Simulation summary

With hybrid DFT (HSE06), we obtain for the (10-10) surface of AgAu5 (P-62m) (film 8.6 angstroms in thickness) a WF of 4.90 eV.

Calculations on the (11-20) surface of InAuSc (P-6m2) (film 11.6 angstroms in thickness) with r2SCAN+SOC yield a WF of 4.26 eV.

Calculations on the (11-20) surface of NiRu2Mo3 (P-6m2) (film 8.2 angstroms in thickness) with vdW-DF3-opt1 yield a WF of 4.36 eV.

Calculations on a (010) film of ZrRuIn (about 12 Å thick ({001} on the underlying tetragonal axes), with Ga for the outermost In) with DFT (r2SCAN) yield a WF of 3.26 eV.

Calculations on the (101) surface of YCa3 (P4/nmm) (film 11.1 angstroms in thickness) with DFT (LDA) yield a WF of 2.87 eV.

Calculations on the (010) surface of Ti3C (Immm) (film 12.5 angstroms in thickness) with BLYP yield a WF of 2.73 eV.

Calculations on the (11-20) surface of AlAgZr (P-6m2) (film 9.0 angstroms in thickness) with DFT (LDA) yield a WF of 4.22 eV.

With DFT (r2SCAN), we obtain for As(O) in a sheet of germanium monoxide (As doping level: 25%) (remark: doubtful) a WF of 4.03 eV.